Simulation summary

Formula, Space group, Case, Functional, Atomic volume [A^3/atom]
Bi3SbS4Br4, "P1, no. 1", +1.2% biaxial strain in the (100) plane, rVV10, 28.8
FePt2Mn, "C2/m, no. 12", -, MACE-MPA-0 (machine-learned potential), 14.4
SrIrCd2, "Cm, no. 8", -, MACE-MPA-0 (machine-learned potential), 26.2
Nb2Ni, "I4/mcm, no. 140", -, PBEsol, 15.2